r²SCAN predicts that marcasite-type RuP2 (space group Pnnm) (at 600 K) has a lattice thermal conductivity within one 100 nm grain (a) of 12 W/(m K), a lattice thermal conductivity within one 100 nm grain (b) of 13 W/(m K) and a lattice thermal conductivity within one 100 nm grain (c) of 14 W/(m K).
PBEsol+U predicts that V<sub>2</sub>MgO<sub>5</sub> (space group Cmcm) has an electronic permittivity of 3.86, an ionic permittivity of 4.03, a refractive index of 1.97, a birefringence of 0.109, a reflectance below the gap of 0.106 and an electronic polarisability of 11.8 Å³ per formula unit.
r²SCAN predicts that LiSr3Be3(BO3)3F4 (space group R3m) (at 600 K) has a frequency below which heat is carried (50%) of 63 cm-1 and a frequency below which heat is carried (90%) of 527 cm-1.
r²SCAN predicts that CdCuAgSiS<sub>4</sub> (space group I-4) has a percent change of axes for 1 percent of volume (a) of 0.27 and a percent change of axes for 1 percent of volume (c) of 0.46.
r²SCAN predicts that Al<sub>2</sub>Sr<sub>3</sub>Ge<sub>2</sub> (space group Immm) has a plasma energy of 2.3 eV, a root mean square Fermi speed of 0.47 ×10⁶ m/s, a coupling weighted logarithmic mean phonon energy of 16 meV, a coupling weighted root mean square phonon energy of 19 meV, a lambda times mean square phonon energy of 110 meV² and a phonon energy below which half of lambda lies of 16 meV.
r²SCAN predicts that Li3Ga(BO3)2 (space group P-1) has a formation energy of -2.43 eV per atom.
HSE06+SOC predicts that electrons in GeSiS<sub>3</sub> (space group P2<sub>1</sub>/c) has a highest power factor over relaxation time (300 K) of 3.1 ×10¹⁰ W/(m K² s), a highest power factor over relaxation time (600 K) of 8.7 ×10¹⁰ W/(m K² s) and a highest power factor over relaxation time (900 K) of 14 ×10¹⁰ W/(m K² s).
r2SCAN+U and HSE06 gives FeVP<sub>2</sub>O<sub>8</sub>F<sub>2</sub> (space group P-1) a static dielectric constant of 19.1.
r2SCAN+SOC gives electrons in OsTe2 (space group Pnnm) (remark: The undoped crystal's own electrons and holes change the coefficient by 10 μV/K or more up to 10¹⁹ per cm³ at 900 K, and the second set's often at heavier doping and lower temperature too. Those values hang on the gap, and on giving electrons and holes the same relaxation time. r2SCAN usually makes a gap too narrow. HSE06 gives these bands a gap of 1.07 eV) a Seebeck coefficient at 600 K (doping 1e+18 per cm³) of -547 μV/K, a Seebeck coefficient at 600 K (doping 1e+19 per cm³) of -355 μV/K, a Seebeck coefficient at 600 K (doping 1e+20 per cm³) of -178 μV/K and a Seebeck coefficient at 600 K (doping 1e+21 per cm³) of -106 μV/K.
r²SCAN gives Al<sub>2</sub>GeO<sub>6</sub>H<sub>2</sub> (space group C2/c) a highest polar longitudinal frequency of 3738 cm-1.
HSE06+SOC gives holes in ZnMgSe<sub>2</sub> (space group R3m) a Seebeck coefficient at 300 K (doping 1e+18 per cm³) of 517 μV/K, a Seebeck coefficient at 300 K (doping 1e+19 per cm³) of 324 μV/K, a Seebeck coefficient at 300 K (doping 1e+20 per cm³) of 158 μV/K and a Seebeck coefficient at 300 K (doping 1e+21 per cm³) of 52 μV/K.
r²SCAN gives SnCaTeO<sub>6</sub> (space group P312) a volume of 13.4 Å³ per atom.